Q: What does DFT (PBEsol) give for cubic RhNiCuIn in No. 216?
A: The volume is 13.7 Å3/atom.

Q: What does PET-OMAD-S (machine-learned potential) give for orthorhombic Ti3AlB4 in No. 47?
A: The formation energy per atom is -0.93 eV per atom.